DFT results

## LaCuHgAu (space group #12), (2+2) SL
HSE06 results
formation energy from the elements: -0.45 eV atom⁻¹